Computed values

Tl2Ca3(CN2)4 (space group C2/m)
functional: r2SCAN+rVV10
E_form: -0.73 eV/atom